{"formula": "Pb3Hg2Se5", "sg": "C2/m", "xc": "r²SCAN", "D_calc [g/cm3]": 8.672, "mean nearest-neighbour distance [Å]": 2.927, "lattice constant a [Å]": 13.95, "lattice constant b [Å]": 4.231, "unit-cell edge length c [Å]": 10.41, "β (conventional cell) [degrees]": 118.0}
{"formula": "In3GaN4", "sg": "Pc", "xc": "r²SCAN", "mean Ga-site bond distance (CN = 4) [Å]": 1.983}
{"formula": "In3CrMn2O9", "sg": "Cmcm", "xc": "PBE+U", "mean atomic volume [Å³ per atom]": 12}
{"formula": "PdNiIn2", "sg": "P21/m", "xc": "SevenNet-l3i5 (machine-learned potential)", "formation energy from the elements [eV atom⁻¹]": -0.3}
{"formula": "Cd3SSeTe", "sg": "Imm2", "xc": "GGA-PBEsol", "calculated VBM–CBM gap [eV]": 0.4}
{"formula": "BaCo2CO", "sg": "Fmmm", "xc": "RPBE", "magnetic moment [μB/atom]": 0.0}
{"formula": "B2 YCu", "case": "at p = 1 GPa", "xc": "SevenNet-0 (machine-learned potential)", "mean atomic volume [Å³ per atom]": 21}
{"formula": "SrMnTiSe4", "sg": "Imma", "case": "biaxial ε∥ = +1.5%, (001) plane", "xc": "GGA-PBEsol", "DOS near EF (about ±0.4 eV) [states/eV per atom]": 0.279, "near-EF spin polarization [%]": 54.19, "largest atomic spin magnetic moment [Bohr magnetons]": 4.077, "total energy per atom referenced to zero strain [meV atom⁻¹]": 2.444, "average in-plane stress (σxx + σyy)/2 (tensile > 0) [GPa]": 1.052}